Formula	Case	Theory	Remark	Result
S-decorated O vacancy near the interface of amorphous SiO2 on amorphous InGaZnO4 (interface model 2)	at a depth of 5.7 Å in amorphous SiO2 from interface 1	HSE06	one site in one model; this method missed its lab check	(+1/0) charge transition level above the VBM of amorphous InGaZnO4 0.63 eV
V_O with 2 added H near the a-Al2O3/a-InGaZnO4 interface	at a depth of 2.4 Å in amorphous InGaZnO4 from interface 1	TASK	one site in one model; the passivant doesn't stay bonded at the defect; a nearby site is lower; a lower state of another sort isn't counted; includes a wider rearrangement of the stack; the same calculation in HSE06 missed its lab check	(+4/+2) charge transition level above the VBM of amorphous InGaZnO4 1.02 eV